First-principles data

LAK on r2SCAN geometries run on amorphous In-Ga-Zn oxide (In:Ga:Zn = 1:1:2), O vacancy with one H 2.2 Å away (charge 0; as H on metal; the missing O was bonded to 2 Ga and 1 Zn; the metals nearest to the vacant site are Ga at 1.9 Å, Zn at 2.5 Å, Ga at 2.7 Å, Zn at 3.1 Å and Zn at 3.2 Å) (remark: not checked against measurements; a learned potential made the glass; this form is never the stable one in HSE06) finished: standard deviation of the full EPR spectrum due to In, Ga and H hyperfine splittings = 85.2 mT, overall ESR hyperfine broadening from In, Ga and H nuclei (standard deviation σ, single dominant nucleus excluded) = 4.1 mT, PR_spin (fraction of cell, ≈160 atoms) = 0.032
HSE06 on r2SCAN geometries run on amorphous In-Zn oxide (In:Zn = 2:1), O vacancy with one H 3.3 Å away (charge 0; as H on metal; the missing O was bonded to 1 In and 2 Zn; the metals nearest to the vacant site are In at 2.0 Å, In at 2.0 Å, In at 2.6 Å, In at 2.7 Å and In at 3.8 Å) (remark: not checked against measurements; a learned potential made the glass; it may ionize in a larger cell; this form is never the stable one in HSE06) finished: standard deviation of the full EPR spectrum due to In, Ga and H hyperfine splittings = 242.7 mT, overall ESR hyperfine broadening from In, Ga and H nuclei (standard deviation σ, single dominant nucleus excluded) = 144.7 mT, PR_spin (fraction of cell, ≈170 atoms) = 0.058
LAK on r2SCAN geometries run on amorphous In-Ga-O with In:Ga = 1:1, O vacancy with one H 3.2 Å away (charge 0; as H on metal; the missing O was bonded to 1 In and 2 Ga; the metals nearest to the vacant site are In at 1.6 Å, Ga at 2.0 Å, Ga at 2.7 Å, Ga at 3.5 Å and In at 3.7 Å) (remark: not checked against measurements; a learned potential made the glass; this form is never the stable one in HSE06) finished: standard deviation of the full EPR spectrum due to In, Ga and H hyperfine splittings = 521.9 mT, overall ESR hyperfine broadening from In, Ga and H nuclei (standard deviation σ, single dominant nucleus excluded) = 8.2 mT, PR_spin (fraction of cell, ≈180 atoms) = 0.029
HSE06 on r2SCAN geometries run on amorphous Ga-Zn-O with Ga:Zn = 1:5, O vacancy holding one H (charge 0; with one electron trapped on metals) (remark: not checked against measurements; a learned potential made the glass; such forms are almost never the stable ones; most sites may ionize in a larger cell; some sites aren't minima in HSE06) finished: standard deviation of the full EPR spectrum due to In, Ga and H hyperfine coupling, averaged over 25 sites = 42.1 mT, standard deviation σ of the entire electron paramagnetic resonance spectrum due to indium, gallium and hydrogen hyperfine splittings, smallest of 25 sites = 0.4 mT, standard deviation σ of the entire electron paramagnetic resonance spectrum due to indium, gallium and hydrogen hyperfine splittings, largest of 25 sites = 142.8 mT, SD (1σ) of the rms width of the whole EPR hyperfine pattern (In, Ga and H nuclei, 25 sites) = 45.1 mT
LAK on r2SCAN geometries run on a-In–Ga–Zn–O with cation ratio In:Ga:Zn = 1:2:1, O vacancy holding one H (charge 0; with one electron trapped on metals) (remark: not checked against measurements; a learned potential made the glass; such forms are almost never the stable ones; some sites may ionize in a larger cell; some sites have a separate and much higher structure than the next lower charge's) finished: standard deviation of the full EPR spectrum due to In, Ga and H hyperfine coupling, averaged over 21 sites = 314.1 mT, standard deviation σ of the entire electron paramagnetic resonance spectrum due to indium, gallium and hydrogen hyperfine splittings, smallest of 21 sites = 59.8 mT, standard deviation σ of the entire electron paramagnetic resonance spectrum due to indium, gallium and hydrogen hyperfine splittings, largest of 21 sites = 883.3 mT, SD (1σ) of the rms width of the whole EPR hyperfine pattern (In, Ga and H nuclei, 21 sites) = 247.9 mT
HSE06 on r2SCAN geometries run on amorphous Ga-Zn-O with Ga:Zn = 1:2, O vacancy holding one H (charge 0; as H on metal; the missing O was bonded to 2 Ga and 1 Zn; nearest metals Ga at 1.7 Å, Ga at 2.0 Å, Zn at 2.1 Å, Zn at 2.5 Å and Zn at 3.4 Å) (remark: not checked against measurements; a learned potential made the glass; this form is never the stable one in HSE06) finished: standard deviation of the full EPR spectrum due to In, Ga and H hyperfine splittings = 89.5 mT, overall ESR hyperfine broadening from In, Ga and H nuclei (standard deviation σ, single dominant nucleus excluded) = 12.1 mT, PR_spin (fraction of cell, ≈160 atoms) = 0.041
HSE06 on r2SCAN geometries run on a-In–Ga–Zn–O with cation ratio In:Ga:Zn = 3:1:2, O vacancy holding one H (charge 0; as H on metal; the missing O was bonded to 2 In and 1 Ga; nearest metals Ga at 1.8 Å, In at 2.4 Å, In at 2.5 Å, Ga at 3.1 Å and Zn at 3.2 Å) (remark: not checked against measurements; a learned potential made the glass; it may ionize in a larger cell; this form is never the stable one in HSE06) finished: standard deviation of the full EPR spectrum due to In, Ga and H hyperfine splittings = 747.9 mT, overall ESR hyperfine broadening from In, Ga and H nuclei (standard deviation σ, single dominant nucleus excluded) = 17.4 mT, PR_spin (fraction of cell, ≈170 atoms) = 0.024
LAK on r2SCAN geometries run on a-In–Ga–Zn–O with cation ratio In:Ga:Zn = 3:2:1, O vacancy with one H 3.4 Å away (charge 0; as H on metal; the missing O was bonded to 1 Ga and 3 Zn; the metals nearest to the vacant site are Zn at 1.7 Å, Ga at 1.8 Å, Zn at 2.0 Å, In at 3.2 Å and Ga at 3.5 Å) (remark: not checked against measurements; a learned potential made the glass; this form is never the stable one in HSE06) finished: standard deviation of the full EPR spectrum due to In, Ga and H hyperfine splittings = 67.9 mT, overall ESR hyperfine broadening from In, Ga and H nuclei (standard deviation σ, single dominant nucleus excluded) = 6.8 mT, PR_spin (fraction of cell, ≈170 atoms) = 0.041